Simulation summary

Task: estimate the HSE06 on r2SCAN geometries result for β-Ga2O3:Mo (C2/m) with [Mo] = 3.2×10²¹ cm⁻³ (8.33% of the Ga sites) (periodic array of neutral dopants, site beside 6 O, at the undoped r2SCAN lattice, no spin-orbit coupling) (remark: not checked against measurements).
Answer: band velocity relative to the undoped band's (corrected for the array's band folding, conduction band, at the level that one electron per dopant would reach) 0.91, spectral weight kept by the unfolded band (conduction band, at the level that one electron per dopant would reach) 88 %, share of the band on Mo (conduction band, at the level that one electron per dopant would reach) 5.9 % and share of the band on the replaced atom before doping (conduction band, at the level that one electron per dopant would reach) 4.1 %

Task: estimate the harmonic transition-state theory on r2SCAN+rVV10//rev-vdW-DF2 result for the reaction SiBrCl* → SiBr* + Cl* on Si-terminated NbSi2(10-12) (remark: the same calculation in rev-vdW-DF2 missed its lab check on barriers).
Answer: log10 of the forward rate constant in s⁻¹ (200 °C) 9.2, log10 of the forward rate constant in s⁻¹ (300 °C) 9.8, log10 of the forward rate constant in s⁻¹ (400 °C) 10.2 and log10 of the backward rate constant in s⁻¹ (300 °C, per site at unit coverages) 1.6

Q: What does HSE06 on r2SCAN geometries give for an O atom (bonded to 1 In and 2 Ga; 3.02 Å from the defect) at an O vacancy (charge 0; the missing O was bonded to 2 In and 1 Ga; nearest metals In at 1.7 Å, In at 1.7 Å, Ga at 2.6 Å, Ga at 3.1 Å and Ga at 3.3 Å) in amorphous indium gallium oxide with an atomic In:Ga ratio of 2:1 (remark: such values missed their lab check; a learned potential made the glass; it may ionize in a larger cell)?
A: The quadrupole coupling C_Q of ¹⁷O is 5.48 MHz.

Q: What does PBEsol ΔSCF on r2SCAN geometries give for Li_i-Zn_Si in diamond cubic Si (#227) (charge -1, atom: Zn with 4 Si at 2.30 to 2.40 Å and 1 Li at 2.33 Å, part of the defect) (remark: such values missed their lab check, which had only other elements; one k-point can split like atoms by about 0.3 eV)?
A: The core-level Zn 2p binding-energy shift (relative to Zn on Si's site at charge -2) is 0.53 eV.

Q: What does LAK on r2SCAN geometries give for a Ga atom (bonded to 4 O at 1.81 to 1.91 Å) in amorphous-phase InGaZnO4 (defect-free, quenched sample 1) (remark: such values missed their lab check; a learned potential made the glass)?
A: The quadrupole coupling C_Q of ⁷¹Ga is 12.9 MHz.

Task: estimate the ωB97M-V/SMD//B3LYP-D4 result for the aqueous cleavage of the Si-H bond of SiH2(SiH3)-H (a cluster model of silicon) by F⁻ (3 further explicit waters, etchant at 1 mol/L, associative path) (remark: this method missed its lab check).
Answer: Gibbs energy barrier at 25 °C (largest rise from the reactants or any minimum reached first) 114.1 kJ/mol, log10 of the Eyring rate per bond in s⁻¹ (25 °C, 1 mol/L of etchant) -7.2 and log10 of the second-order Eyring rate constant per bond in L mol⁻¹ s⁻¹ (25 °C, dilute limit) -7.2

Task: estimate the rev-vdW-DF2//r2SCAN+rVV10 result for the reaction Hf(NMe2)4 → Hf(NMe2)3* + NMe2* (Hf(NMe2)4 = tetrakis(dimethylamido)hafnium) at a full inhibitor layer of acetic acid (bound by AcOH + OH* → C2H3O2* + H2O; 4.1 per nm²) on native oxide of molybdenum, modeled as amorphous MoO3 with 4.1 OH per nm² (1.46 nm² cell) (remark: not checked against measurements; a lower path may exist; from a constrained structure, not a true saddle; includes a rearrangement of the surface; one patch of a glass that a learned potential made; other bonds change too; the reference layer relaxed to a lower form).
Answer: activation barrier (from the adsorbed state) 0.26 eV

Q: What does transition-state theory on r2SCAN+rVV10 give for the reaction Hf(NO3)4 → Hf(NO3)4* (between the inhibitors) at a full inhibitor layer of acetylacetone (enol) (bound by Hacac → C5H7O2* + ½ H2; 2.5 per nm²) on clean Ru(0001) surface (1.57 nm² cell, gas at 10 Pa) (remark: not checked against measurements; from a constrained structure, not a true saddle; other bonds change too; the adsorbed precursor is ionized, so this holds only at about one per cell; the inhibitors move aside, over an unknown barrier; the top may be a constrained point on the way into the layer; with estimated vibrations)?
A: The log10 of the net rate per site in s⁻¹, ignoring competing reactions (150 °C) is 1.0, the log10 of the net rate per site in s⁻¹, ignoring competing reactions (250 °C) is 0.4 and the log10 of the net rate per site in s⁻¹, ignoring competing reactions (350 °C) is 0.1.

Q: What does r2SCAN+rVV10 give for the reaction [CHO2]* + MoCl5 → Cl* + [CHO2]MoCl4 at a full inhibitor layer of HCOOH (bound by HCOOH + NH2* → CHO2* + NH3; 4.3 per nm²), less one molecule per cell, on a-Si3N4 slab terminated by NH2 (4.3 nm⁻²) and NH (4.3 nm⁻²) (1.16 nm² cell) (remark: an unconfirmed saddle; one patch of a glass that a learned potential made; the slab has a lower form)?
A: The reacting Mo-O distance at the transition state is 3.39 Å, the reacting Cl-Si distance at the transition state is 2.34 Å, the reacting Mo-Cl distance at the transition state is 2.58 Å and the reacting O-Si distance at the transition state is 2.16 Å.

Q: What does r2SCAN + spin-orbit coupling give for MgAlSi (#62) (remark: not checked against measurements)?
A: The ballistic conductance per area (across the (001) plane) is 0.566 ×10¹⁵ S/m², the ballistic conductance per area (across the (100) plane) is 0.274 ×10¹⁵ S/m², the ballistic conductance per area (across the (010) plane) is 0.658 ×10¹⁵ S/m², the ballistic conductance per area (across the (110) plane) is 0.580 ×10¹⁵ S/m², the ballistic conductance per area (across the (101) plane) is 0.409 ×10¹⁵ S/m² and the ballistic conductance per area (across the (011) plane) is 0.622 ×10¹⁵ S/m².

Q: What does r²SCAN give for polar orthorhombic (Pca21) HfO2 with W on 12.5% of the cation sites and compensating vacancies on 6.25% of the cation sites (stress-free, one quasi-random Hf26W4O64 cell, lowest unconstrained path found for polarization reversal in 32 formula units) (remark: not checked against measurements; the path passes a structure below both polar states; the saddle is unconfirmed)?
A: The switching barrier is 8.1 meV per formula unit.

Task: estimate the HSE result for Ti2TlC MAX phase (r2SCAN structure).
Answer: ballistic conductance per area (across the (0001) plane) 0.148 ×10¹⁵ S/m², ballistic conductance per area (across the (10-10) plane) 0.442 ×10¹⁵ S/m², ballistic conductance per area (across the (11-20) plane) 0.421 ×10¹⁵ S/m² and ballistic conductance per area (across the (10-11) plane) 0.436 ×10¹⁵ S/m²

Q: What does r2SCAN+rVV10 with PBEsol's Born charges and ε∞ give for perovskite-type SrTiO3 ((111) film at -2% biaxial strain, space group P-1, pseudocubic axes a ≤ b ≤ c, single domain at 0 K and fixed strain) (remark: this method missed its lab check; omits the quantum motion that keeps real SrTiO3 non-polar)?
A: The permittivity between fields of ±1 MV/cm (normal to the film) is 223, the polarization induced by 1 MV/cm (normal to the film) is 19.66 μC/cm² and the energy density stored at 1 MV/cm (normal to the film) is 7.32 J/cm³.

Task: estimate the r2SCAN ΔSCF on r2SCAN+rVV10 geometries result for an F atom (bonded to Hf of the surface) of reacted CF2 (split into CHF (with H from the slab, on O) and F (on Hf)) on hydroxylated monoclinic HfO2(-111), with 2.3 terminal OH and 2.3 bridging OH per nm² (coverage 0.76 per nm²) (remark: its lab check passed, but had no case like this; other products may be lower).
Answer: core-level F 1s binding energy (from the vacuum level of the adsorbate-free surface, calibrated to one measured line) 689.32 eV

Task: estimate the r²SCAN result for an extra Na atom in amorphous Ta50N32O18 (relaxed from the largest voids, mean over sites) (remark: not checked against measurements; a learned potential made the glass; the glass settled further at some sites).
Answer: solution energy (against bulk Na) -0.97 eV

Q: What does CCSD(T)//ωB97X-D3(BJ) give for the gas-phase dissociative ionization e⁻ + ZnEt(OMe) → ZnEt⁺ + OCH3 + 2 e⁻ (remark: not checked against measurements)?
A: The thermochemical threshold energy at 0 K is 10.79 eV.

Q: What does optB88-vdW//r2SCAN+rVV10 give for the reaction O-H* + GeCl4 → O-GeCl3* + HCl on amorphous Si2N2O with 1.7 NH2, 3.4 OH and 3.4 NH per nm² (1.18 nm² cell) (remark: r2SCAN+rVV10 missed its lab check on barriers; its edge-sharing tetrahedra may be unusually reactive; one patch of a glass that a learned potential made; the slab has a lower form)?
A: The transition-state energy (relative to the separated reactants) is -0.06 eV.

Q: What does RPBE on rescaled PBEsol geometries give for CoSi2(553) surface (fluorite structure, unreconstructed, terrace ending in a whole Si-Co-Si layer, vicinal to (111), lowest-energy edge termination in PBEsol at midway chemical potentials, whose least coordinated atom is Co with 6 neighbours, stoichiometric) (remark: not checked against measurements)?
A: The surface energy is 1.47 J/m².

Task: estimate the LAK + Boltzmann transport with a constant mean free path result for Lu5Au2Te2 (Cmce) (r2SCAN structure, axes b < c < a) (remark: not checked against measurements; without dispersion, so weakly bound layers or chains may lie too far apart).
Answer: transverse orbital magnetoresistance Δρ/ρ (averaged over three axes, with field times mean free path at 100 T nm) 4.0 %, transverse orbital magnetoresistance Δρ/ρ (averaged over three axes, with field times mean free path at 1000 T nm) 94 %, longitudinal orbital magnetoresistance Δρ/ρ (averaged over three axes, with field times mean free path at 100 T nm) 2.0 % and longitudinal orbital magnetoresistance Δρ/ρ (averaged over three axes, with field times mean free path at 1000 T nm) 31 %

Task: estimate the r2SCAN+rVV10 result for the etch step HF(g) → F (on 3 Cu) + H (on 3 Cu) (HF breaking its H-F bond) on clean Cu(111) surface (0.88 nm² cell).
Answer: F-H distance at the transition state (a bond that the reaction breaks) 1.32 Å and lower bound on the transition state's imaginary frequency 1213 cm-1

Q: What does r2SCAN on HSE06 geometries give for C_i-C_i in 4H-SiC (4H polytype, charge +1, spin 1/2, about Cs symmetry, nucleus: Si with 4 C at 1.86 to 1.89 Å, 2.8 Å from the atom with the most spin)?
A: The net spin on the atom (in its Voronoi cell) is 0.020 electrons.

Task: estimate the RPBE on rescaled PBEsol geometries result for NiAl(301) surface (#221) (unreconstructed, vicinal to Al-ended (100), lowest-energy edge termination in PBEsol at midway chemical potentials, whose least coordinated atom is Al with 8 neighbours, with 0.5 fewer Al atoms per period than the crystal and its terraces would have) (remark: not checked against measurements).
Answer: surface energy (chemical potentials midway between the pure elements' limits) 1.75 J/m²

Task: estimate the ωB97M-V/SMD//B3LYP-D4 result for the first transition state in the aqueous cleavage of the Si-H bond of Si(SiH3)(SnH3)(OH)-H (a cluster model of SiGeSn) by OH⁻ (3 further explicit waters, etchant at 1 mol/L, associative path; at this point: Si-O forms).
Answer: Si-H Wiberg bond order (bond to the leaving group) 0.85, intrinsic atomic orbital charge on the central Si 0.67 e, intrinsic atomic orbital charge on the leaving H -0.21 e and Si-O Wiberg bond order (forming bond) 0.14

Task: estimate the r2SCAN+rVV10//rev-vdW-DF2 result for surface decomposition of (CH3)3CN* to CH3C(CH2)(CH3)N* + H* on the Si termination of tetragonal-phase WSi2(112) (remark: the same calculation in rev-vdW-DF2 missed its lab check).
Answer: activation barrier from the adsorbed reactant 1.56 eV

Task: estimate the PBEsol on r2SCAN+rVV10 geometries result for Mg substituting for Ga paired with O substituting for N at the 180° domain wall on (10-10) in wurtzite GaN (the zigzag inversion boundary IDB*, charge 0, defect at (0.333, 0.667, 0) and (-0.333, 0.333, 0) of the non-polar parent's cell, one defect per 99 Å² of wall, wall moving held flat) (remark: not checked against measurements).
Answer: highest overall climb for the wall to pass the defect (easier direction) 3.590 eV, highest overall climb for the wall to pass the defect (harder direction) 3.603 eV and barrier for the same area of wall without the defect 3.305 eV

Task: estimate the PBEsol on r2SCAN+rVV10 geometries result for a free-standing (101) slab of polar orthorhombic (Pca21) ZrO2 with 8 cation layers (polar axis c, with 2 H2O taken up on each face per 37 Å² cell) (remark: not checked against measurements; it may have no barrier to the lower form; sensitive to the arrangement of H; only metastable).
Answer: vacuum level at the polarization's positive face minus that at its negative face -1.79 eV

Task: estimate the rev-vdW-DF2 result for GaMe3 adsorbed on bare Mo(110) (coverage 0.89 per nm², intact) (remark: the same calculation in r2SCAN+rVV10 missed its lab check; at best metastable, as a reacted form is lower in r2SCAN+rVV10).
Answer: adsorption energy (negative if bound) -1.66 eV

Q: What does optB88-vdW//rev-vdW-DF2 give for *(CH3)3CN → *CH3C(CH2)(CH3)N + *H on Al3Ta(110) (Al-terminated) (remark: not checked against measurements)?
A: The reaction energy (each species adsorbed separately) is 0.87 eV.

Task: estimate the r2SCAN-D4/SMD//B3LYP-D4 result for the aqueous cleavage of the Zr-O bond of Zr(OH)2F-OZr(OH)3 (a cluster model of ZrO2) by H2O2 (keeping its O-O bond) (3 further explicit waters, etchant at 1 mol/L, a path on which the metal first binds the new group) (remark: this method missed its lab check; a lower path may exist; the metal has fewer neighbors than in many solids, so may react far more easily than its film; the metal may hold too few waters; ωB97M-V's barriers on metals are below measured ones; forms with a further bridge, which can be much lower, were left out).
Answer: Gibbs energy barrier at 25 °C (largest rise from the reactants or any minimum reached first, even off the path) 89.2 kJ/mol and log10 of the Eyring rate per bond in s⁻¹ (25 °C, 1 mol/L of etchant) -2.8

Task: estimate the scalar-relativistic CCSD(T) result for an isolated system of one neutral magnesium atom and one neutral titanium atom (lowest electronic state found, head-on collision, by centre-of-mass energy) (remark: not checked against measurements).
Answer: distance of closest approach (at 1 eV) 2.347 Å, distance of closest approach (at 3 eV) 1.961 Å, distance of closest approach (at 10 eV) 1.517 Å, distance of closest approach (at 30 eV) 1.204 Å, distance of closest approach (at 100 eV) 0.907 Å and distance of closest approach (at 300 eV) 0.628 Å

Task: estimate the RPBE + transition-state theory with r2SCAN vibrations result for the Si adatom on the Si-terminated (001) surface of MnP-type RhSi (ideal cut, lowest-energy termination) (remark: the same calculation in r2SCAN missed its lab check on pure metals' adatoms; its lowest form is Si vacancy plus 2 × Si adatom; a lower path may exist; a lower form of the defect may exist; this ideal face wouldn't be stable in equilibrium).
Answer: log10 of the defect's own diffusion coefficient in cm²/s at 300 °C (across [010]) -11.6

Q: What does r2SCAN ΔSCF on r2SCAN+rVV10 geometries give for an O atom (bonded to C, and to Al and Ru of the surface) of intact adsorbed CF3COOH on pristine RuAl(110) (coverage 1.00 per nm²) (remark: not checked against measurements)?
A: The core-level O 1s binding-energy shift (relative to O bonded to C in gaseous CF3COOH, after adding the adsorbate-free surface's work function) is -3.33 eV, the initial-state part of the O 1s shift (relative to O bonded to C in gaseous CF3COOH, after adding the adsorbate-free surface's work function) is 0.76 eV and the final-state (screening) part of the O 1s shift (relative to O bonded to C in gaseous CF3COOH, after adding the adsorbate-free surface's work function) is -4.09 eV.